DFT results

compound, space group, functional, result
hexagonal Y6RhIn2 intermetallic, "P-62m, #189", r2SCAN meta-GGA, magnetic polarization J 0.12 T; spin polarization at E_F 47 %
LaNiN3, Cmmm, r2SCAN meta-GGA, "CIE 1976 lightness 72; CIELAB a* (+ red, − green) 2; colour coordinate b* 0.00; C*_ab 2"
trigonal As2 O6 Sr1, "P-31m, #162", HSE06 hybrid DFT, calculated E_g^dir 5.87 eV; calculated band gap including spin-orbit coupling 5.60 eV
monoclinic sodium osmium oxide (Na3OsO4), "P2/c, #13", r2SCAN shifted to the HSE06 gap, absorption threshold for vertical transitions at α = 1 μm⁻¹ 2.85 eV; calculated optical absorption onset relative to E_g 0.06 eV; absorption threshold for vertical transitions at α = 10 μm⁻¹ 2.89 eV; optical absorption coefficient for vertical transitions at a wavelength of 589 nm 0.00 per μm; ideal PCE at 0.5 μm absorber thickness (direct transitions only) 6.1 %
Mg2RuIn, Imm2, r2SCAN meta-GGA, ρλ product along the least favorable axis 61.8 ×10⁻¹⁶ Ω m²
trigonal F6 Ni1 Si1, "P-31c, #163", r2SCAN+U, occupation n_3d per Ni atom 8.1; occupied Ni 3d band centre relative to the VBM -1.41 eV; occupation n_3p per Si atom 0.6; occupied Si 3p band centre relative to the VBM -5.20 eV; occupation n_2p per F atom 5.7; occupied F 2p band centre relative to the VBM -2.91 eV
tetragonal HfGa2Al intermetallic, "I4/mmm, #139", r2SCAN meta-GGA, C_abs/V of a small sphere in water (400–700 nm) 6.4 μm²/μm³; C_abs/V of a small sphere in water (700–1350 nm) 5.4 μm²/μm³
orthorhombic barium strontium tin selenide (BaSrSnSe4), "Ama2, #40", r2SCAN+rVV10 shifted to the HSE06 gap, absorption threshold for vertical transitions at α = 1 μm⁻¹ 2.90 eV; calculated optical absorption onset relative to E_g 0.04 eV; absorption threshold for vertical transitions at α = 10 μm⁻¹ 3.26 eV; optical absorption coefficient for vertical transitions at a wavelength of 589 nm 0.00 per μm; ideal PCE at 0.5 μm absorber thickness (direct transitions only) 5.7 %